{"formula": "AgBO2", "sg": "I-42d", "case": "(110) slab, 4.9 Å film", "xc": "GW (G0W0@r2SCAN)", "calculated electronic band gap [eV]": 4.1}
{"formula": "Pb2Cd6Se4Te3S", "sg": "Fmm2", "xc": "DFT-HSE06", "calculated electronic band gap [eV]": 1.6}
{"formula": "Nb2Si2BiSb", "sg": "P4mm", "xc": "SG4", "calculated electronic band gap [eV]": 0.0}
{"formula": "AgInTiS3", "case": "(010) film, about 8 Å thick (on the ordered crystal's own axes), with Hg for the outermost In", "xc": "DFT-PBEsol", "calculated electronic band gap [eV]": 0.0}
{"formula": "MgBeSe2", "sg": "Cm", "case": "(010) slab, 7.7 Å film", "xc": "DFT-HSE06", "calculated electronic band gap [eV]": 3.9}
{"formula": "Fe6Ga2Al", "sg": "C2/m", "xc": "DFT-HSE06", "calculated electronic band gap [eV]": 0.0}
{"formula": "SnGe4Si", "sg": "Cm", "xc": "DFT-HSE06", "calculated electronic band gap [eV]": 0.7}
{"formula": "AuCu2Zn", "case": "thin (110)-oriented layer, about 9 Å thick ({101} on the underlying tetragonal axes), with Cd for the outermost Au", "xc": "DFT-HSE06", "calculated electronic band gap [eV]": 0.0}
{"formula": "YAgSe2", "sg": "P-3m1", "xc": "DFT-PBEsol", "calculated electronic band gap [eV]": 0.8}
{"formula": "MnPt2Al", "case": "thin (110)-oriented layer, about 12 Å thick, with Ga for the outermost Al", "xc": "DFT-HSE06", "calculated electronic band gap [eV]": 0.0}
{"formula": "ordered AlP0.2Sb0.8", "sg": "Imm2", "xc": "SCAN", "calculated electronic band gap [eV]": 0.9}
{"formula": "AuO", "sg": "P21/c", "case": "(110) slab, 14.0 Å film", "xc": "HISS", "calculated electronic band gap [eV]": 0.7}